crystal; space group; system; functional; remark; result
Cr2Cu3Ge; No. 194; -; OFR2; not the ground state; formation energy 0.19 eV per atom
Ni4AuAl3; No. 123; -; HSE; -; calculated band gap 0.00 eV
Ga2Mg5Bi; No. 139; biaxially strained by -0.8% in the (001) plane; v2-sregTM; -; density of states within about 0.2 eV of the Fermi level 0.407 states/eV per atom
Hf12Te3S; No. 1; -; GGA-PBEsol; -; density of states within about 0.4 eV of the Fermi level 0.692 states/eV per atom
SbAlI6; No. 12; -; vdW-DF-C09; -; hole mass (harmonic mean over directions) 2.123 m_e
baddeleyite-type TiO2; -; uniaxial [010] strain of +2%; r²SCAN; -; "energy relative to the unstrained cell 3.493 meV/atom; uniaxial stress, positive in tension 6.011 GPa"
Hf3Pt2NiAl3; No. 189; -; r²SCAN; -; formation energy -0.97 eV per atom
NaLaPb2O6; P4/mmm; -; SCAN; -; density of states within about 0.2 eV of the Fermi level 0.186 states/eV per atom